Simulation summary

single Co adatom on In-substituted Cu(100) (In in 1/4 of the top layer) by r2SCAN+rVV10 (remark: the adatom is metastable, as it's lower once it enters or rearranges the surface; the added element's arrangement is assumed) -> exchange-reaction energy with a surface atom -0.210 eV